First-principles data

Calculations on Mn$_{2}$RuTa$_{3}$ (P4/mmm) with r2SCAN yield a mean imaginary dielectric constant ε₂ due to interband transitions at wavelengths of 800 to 2500 nm of 25.

With r2SCAN+rVV10, we obtain for La$_{5}$S$_{4}$Sb (Immm) a mean imaginary dielectric constant ε₂ due to interband transitions at wavelengths of 800 to 2500 nm of 8.1.

With r2SCAN, we obtain for AgAsPd$_{6}$ (C2/m) a mean imaginary dielectric constant ε₂ due to interband transitions at wavelengths of 800 to 2500 nm of 41.

With r2SCAN, we obtain for Mg$_{5}$Pd$_{6}$Pt (Immm) a mean imaginary dielectric constant ε₂ due to interband transitions at wavelengths of 800 to 2500 nm of 35.